Computed values

Calculations on rhombohedral Ce2PH4 (space group R-3m) with r²SCAN yield a calculated band gap of 0.00 eV.

With r²SCAN, we obtain for MgSnTeO6 (space group P321) an electron density of states mass of 0.34 m_e, an effective density of conduction states at 300 K of 5e+18 per cm³, a distance to the next conduction band of 1.93 eV, a hole mass of 8.6 m_e, a hole density of states mass of 22 m_e and an effective density of valence states at 300 K of 2.6e+21 per cm³.